DFT results

When GeSn₂SiO₈ (Imm2, #44) is calculated with PBE (remark: doubtful: the cell and its end members may not have kept one structure), the alloy formation enthalpy from the Immm parent compounds GeSi₃O₈ and GeSn₃O₈ is 62.03 meV/atom.